Crystal	Space group	System	Functional	Remark	Classical barrier to hole trapping by the defect in charge state 0, from configuration-coordinate curves [eV]	Marcus barrier for hole capture in charge state 0 [eV]
monoclinic HfO<sub>2</sub>	P2<sub>1</sub>/c, No. 14	O-site Se, oxygen site having 3 hafnium neighbours, mean distance 2.08 Å, excess of spin-up over spin-down worth 1 μB at charge +1 and 0 μB at charge 0	r2SCAN	it has rearranged away from the named sites; one charge is never the lowest (negative U); the host also self-traps holes; such barriers missed their lab check, and real ones can be far lower	0.06	0.02